{"compound": "uranium tungsten boride (UWB₄)", "space_group": "Cmmm, no. 65", "method": "PBEsol+SOC", "remark": "doubtful", "near-Fermi-level density of states (DOS, window half-width ≈ 0.4 eV) [states/eV per atom]": 0.799, "highest spin moment of any atom [μ_B]": 0.100, "maximum absolute local orbital moment [μ_B]": 0.133}
{"compound": "vanadium molybdenum germanide (VMo₅Ge₂)", "space_group": "P4̄m2, no. 115", "system": "neutral vanadium vacancy, 32-atom supercell", "method": "rMS-RPBEl", "near-Fermi-level density of states (DOS, window half-width ≈ 0.4 eV) [states/eV per atom]": 0.537}
{"compound": "tantalum palladium sulfide (Ta₂PdS₆)", "space_group": "C2/m, no. 12", "system": "S-site C (site 3 of 3), 1 in every 18 substituted", "method": "HSEsol", "near-Fermi-level density of states (DOS, window half-width ≈ 0.4 eV) [states/eV per atom]": 0.174}
{"compound": "MoRh2Ni", "space_group": "Amm2", "method": "hybrid DFT (HSE06)", "near-Fermi-level density of states (DOS, window half-width ≈ 0.4 eV) [states/eV per atom]": 0.541}